{"formula": "Pb1 Po2 Tl2", "sg": "R-3m", "xc": "r²SCAN+rVV10", "shortest Tl–Po bond length [Å]": 3.26, "shortest Pb–Po bond length [Å]": 3.32}
{"formula": "Al1 Ba1 Bi1 Se4", "sg": "P2_1/m", "xc": "r²SCAN+rVV10", "shortest Al–Se bond length [Å]": 2.35, "shortest Bi–Se bond length [Å]": 2.81, "shortest Ba–Se bond length [Å]": 3.15}
{"formula": "NH4Gd(C2O4)2·H2O", "sg": "P2/c", "xc": "r²SCAN+rVV10", "shortest H–O bond length [Å]": 0.98, "shortest N–H bond length [Å]": 1.03, "shortest C–O bond length [Å]": 1.25, "shortest Gd–O bond length [Å]": 2.34}
{"formula": "Al1 Cu6 Sn1", "sg": "Pmm2", "xc": "r2SCAN meta-GGA", "nearest-neighbour spacing d(Cu–Cu) [Å]": 2.53, "shortest Cu–Al bond length [Å]": 2.58, "shortest Cu–Sn bond length [Å]": 2.67}
{"formula": "Au1 Pd1 Sb1", "sg": "I4mm", "xc": "r2SCAN meta-GGA", "shortest Au–Sb bond length [Å]": 2.74, "shortest Pd–Au bond length [Å]": 2.84}
{"formula": "As1 Se2 Zr6", "sg": "Pnnm", "xc": "r2SCAN meta-GGA", "shortest Zr–As bond length [Å]": 2.73, "shortest Zr–Se bond length [Å]": 2.73}
{"formula": "Cu2 Fe1 La6", "sg": "P2_1/c", "xc": "r2SCAN meta-GGA", "shortest La–Fe bond length [Å]": 2.63, "shortest La–Cu bond length [Å]": 3.00}
{"formula": "Cl2 K2 O1 Rb2", "sg": "I4/mmm", "xc": "r²SCAN+rVV10", "shortest K–O bond length [Å]": 2.53, "shortest Rb–O bond length [Å]": 2.65, "shortest Rb–Cl bond length [Å]": 3.34}
{"formula": "RbGdHgSe3", "sg": "Cmcm", "xc": "r²SCAN+rVV10", "shortest Hg–Se bond length [Å]": 2.59, "shortest Gd–Se bond length [Å]": 2.93, "shortest Rb–Se bond length [Å]": 3.43}
{"formula": "Br6 Hf1 Mn1", "sg": "P-31c", "xc": "r²SCAN+U+rVV10", "shortest Hf–Br bond length [Å]": 2.61, "shortest Mn–Br bond length [Å]": 2.68}
{"formula": "Cd1 Cl4 In1 K1", "sg": "P2_1/m", "xc": "r²SCAN+rVV10", "shortest Cd–Cl bond length [Å]": 2.44, "shortest In–Cl bond length [Å]": 3.05, "shortest K–Cl bond length [Å]": 3.14}
{"formula": "In1 Pt6 Sc12", "sg": "Im-3", "xc": "r2SCAN meta-GGA", "shortest Sc–Pt bond length [Å]": 2.52, "shortest Sc–In bond length [Å]": 3.21}
{"formula": "Be1 La1 N1 Pd1", "sg": "P4/nmm", "xc": "r2SCAN meta-GGA", "shortest Be–N bond length [Å]": 1.60, "shortest Pd–Be bond length [Å]": 2.33, "shortest La–N bond length [Å]": 2.43}
{"formula": "Ba2 Co2 F9 Fr1", "sg": "R3m", "xc": "r²SCAN+U", "shortest Co–F bond length [Å]": 1.98, "shortest Ba–F bond length [Å]": 2.73, "shortest Fr–F bond length [Å]": 2.96}
{"formula": "As1 P4 Zr5", "sg": "Immm", "xc": "r2SCAN meta-GGA", "shortest Zr–P bond length [Å]": 2.61, "shortest Zr–As bond length [Å]": 2.66}
{"formula": "Br2 Cl5 Mg2 Rb3", "sg": "I4/mmm", "xc": "r²SCAN+rVV10", "shortest Mg–Cl bond length [Å]": 2.49, "shortest Mg–Br bond length [Å]": 2.66, "shortest Rb–Cl bond length [Å]": 3.41}
{"formula": "Al4 Ge2 La3", "sg": "C2/m", "xc": "r2SCAN meta-GGA", "shortest Al–Ge bond length [Å]": 2.50, "shortest La–Al bond length [Å]": 3.31}
{"formula": "YCr6P4", "sg": "P-6m2", "xc": "r2SCAN meta-GGA", "shortest Cr–P bond length [Å]": 2.38, "shortest Y–P bond length [Å]": 2.86}
{"formula": "ZnNiTiO4", "sg": "Imma", "xc": "r²SCAN+U", "shortest Ti–O bond length [Å]": 1.94, "shortest Zn–O bond length [Å]": 1.95, "shortest Ni–O bond length [Å]": 2.05}
{"formula": "LiCoInF6", "sg": "P42nm", "xc": "r²SCAN+U", "shortest Co–F bond length [Å]": 2.02, "shortest Li–F bond length [Å]": 2.02, "shortest In–F bond length [Å]": 2.08}
{"formula": "Al1 Au4 In2 Sn3", "sg": "P3m1", "xc": "r2SCAN meta-GGA", "shortest Au–In bond length [Å]": 2.68, "shortest Au–Al bond length [Å]": 2.69, "shortest Au–Sn bond length [Å]": 2.78}
{"formula": "C11H11N3O2", "sg": "P-1", "xc": "r²SCAN+rVV10", "shortest C–H bond length [Å]": 1.07, "shortest C–N bond length [Å]": 1.16, "shortest O–N bond length [Å]": 1.23, "nearest-neighbour spacing d(C–C) [Å]": 1.36}
{"formula": "MgZn2-type SmOs2", "xc": "r2SCAN meta-GGA", "nearest-neighbour spacing d(Os–Os) [Å]": 2.60, "shortest Sm–Os bond length [Å]": 3.11}
{"formula": "Rh1 Sr1 Zn2", "sg": "Cmcm", "xc": "r2SCAN meta-GGA", "shortest Rh–Zn bond length [Å]": 2.55, "shortest Sr–Rh bond length [Å]": 3.08}